First-principles data

Crystal; Case; Method; Remark; Lowest principal value of the migration dipole tensor, P_saddle − ⟨P_ground⟩ with the ground state averaged over its orientations (positive when it dilates the lattice) [eV]; Second-largest eigenvalue of the migration dipole tensor P_sad − ⟨P_gs⟩, ground state averaged over its orientations, positive sign for dilation [eV]; Largest eigenvalue of ΔP_ij = P_ij(saddle) − ⟨P_ij(ground state)⟩ averaged over orientations (positive for lattice expansion) [eV]
C-type yttrium oxide; diffusion of the In_{Y}-V_{Y} complex, path: the lowest for long-range travel, charge -3; PBEsol; "a rival form or path lies close; not checked against measurements"; -9.9; -0.7; 9.9